Simulation summary

When AuIn2S3Cl (space group R-3m, No. 166) is calculated with r2SCAN shifted to the HSE06 gap, the no(589 nm) is 2.92 and the nc(589 nm) is 2.63.

We ran r2SCAN+U shifted to the HSE06 gap on W4O4(PO4)5 (space group Cc, No. 9) and found that its refractive index along the b axis at 589 nm is 1.92, its n(589 nm) at 7° from the a axis is 1.93 and its refractive index at 589 nm for light polarized nearly perpendicular to the ab plane is 1.99.

We ran r2SCAN shifted to the HSE06 gap on Ba2MgC6O6N6 (space group R-3, No. 148) and found that its no(589 nm) is 2.00 and its nc(589 nm) is 1.64.

We ran r2SCAN shifted to the HSE06 gap on BaZnOSe (space group P63mc) and found that its no(589 nm) is 2.39 and its nc(589 nm) is 2.12.

When LiNd2FeO6 (space group R-3) is calculated with r2SCAN+U shifted to the HSE06 gap, the no(589 nm) is 2.73 and the nc(589 nm) is 2.72.

We ran r2SCAN+U+rVV10 shifted to the HSE06 gap on Cs2CoPdO4 (space group C2/m) and found that its nc(589 nm) is 1.69, its refractive index along the b axis at 589 nm is 2.16 and its RI (589 nm, ⊥ bc plane) is 3.78.

We ran r2SCAN shifted to the HSE06 gap on Rb2TbHoO4 (space group P2/m) and found that its refractive index at 589 nm normal to the ab plane is 1.82, its refractive index along the b axis at 589 nm is 1.88 and its index of refraction for a-polarized light (589 nm) is 1.88.

When Cu2FeInSe4 (space group I-42m, No. 121) is calculated with r2SCAN shifted to the HSE06 gap, the no(589 nm) is 4.58 and the nc(589 nm) is 4.74.

When LiCd2GaS4 (space group I-42m, No. 121) is calculated with r2SCAN shifted to the HSE06 gap, the no(589 nm) is 2.31 and the nc(589 nm) is 2.33.

We ran r2SCAN+rVV10 shifted to the HSE06 gap on Pd(AsF6)2 (space group P-1) and found that its index of refraction at 589 nm for light polarized 5° from the c-axis is 1.53, its n(589 nm) at 10° from the a axis is 1.54 and its n(589 nm) at 22° from the b axis is 1.55.

We ran r2SCAN shifted to the HSE06 gap + spin-orbit coupling on FrBiTe2 (space group R-3m, No. 166) and found that its no(589 nm) is 4.12 and its nc(589 nm) is 4.03.

We ran r2SCAN shifted to the HSE06 gap on Tl2AgNp3O12 (space group R-3m, No. 166) and found that its no(589 nm) is 2.54 and its nc(589 nm) is 2.40.

We ran r2SCAN shifted to the HSE06 gap + spin-orbit coupling on RbKPb2Sb2 (space group P3m1) and found that its no(589 nm) is 4.03 and its nc(589 nm) is 2.89.

We ran r2SCAN+rVV10 shifted to the HSE06 gap on C4H14Cl2N2O6Zn (space group C2/c, No. 15) and found that its index of refraction at 589 nm for light polarized 9° from the c-axis is 1.57, its refractive index along the b axis at 589 nm is 1.62 and its n(589 nm) nearly ⊥ bc is 1.70.

We ran r2SCAN shifted to the HSE06 gap on Na2S2O6 (space group P-31m, No. 162) and found that its no(589 nm) is 1.60 and its nc(589 nm) is 1.61.

When Ba2BiAlSe5 (space group Cmc21) is calculated with r2SCAN shifted to the HSE06 gap + spin-orbit coupling, the index of refraction for a-polarized light (589 nm) is 3.41, the refractive index along the b axis at 589 nm is 3.26 and the nc(589 nm) is 3.15.

We ran r2SCAN shifted to the HSE06 gap on Tb3FeAlS7 (space group P6_3, No. 173) and found that its no(589 nm) is 2.48 and its nc(589 nm) is 2.52.

When La2WO4(TeO3)2 (space group C2/c, No. 15) is calculated with r2SCAN shifted to the HSE06 gap, the refractive index along the b axis at 589 nm is 2.10, the n(589 nm) nearly ⊥ bc is 2.12 and the index of refraction at 589 nm for light polarized 5° from the c-axis is 2.18.

We ran r2SCAN+U shifted to the HSE06 gap on Ni(VO)2(PO4)2 (space group P2_1/c, No. 14) and found that its n(589 nm) at 13° from the a axis is 1.87, its refractive index along the b axis at 589 nm is 1.87 and its index of refraction at 589 nm for light polarized 17° from the c-axis is 2.11.

When AgCdRhCl6 (space group P-31c, No. 163) is calculated with r2SCAN shifted to the HSE06 gap, the no(589 nm) is 2.23 and the nc(589 nm) is 2.24.

We ran r2SCAN+rVV10 shifted to the HSE06 gap on Fr2S3 (space group Cmc2_1, No. 36) and found that its index of refraction for a-polarized light (589 nm) is 2.26, its refractive index along the b axis at 589 nm is 1.97 and its nc(589 nm) is 2.04.

We ran r2SCAN shifted to the HSE06 gap on Ag6ZnF8 (space group R-3, No. 148) and found that its no(589 nm) is 1.89 and its nc(589 nm) is 1.95.

We ran r2SCAN shifted to the HSE06 gap on BaSnO3 (space group Pnma, No. 62) and found that its index of refraction for a-polarized light (589 nm) is 1.85, its refractive index along the b axis at 589 nm is 1.84 and its nc(589 nm) is 1.89. Experimentally, BaSnO3 (Pm-3m) has a refractive index of 2.07 (single crystal, at 800 nm, melt-grown, ellipsometry) and a refractive index of 1.94 (single crystal, at 1000 nm, melt-grown).

When Cu2MgSiS4 (space group I-42m, No. 121) is calculated with r2SCAN shifted to the HSE06 gap, the no(589 nm) is 2.48 and the nc(589 nm) is 2.56.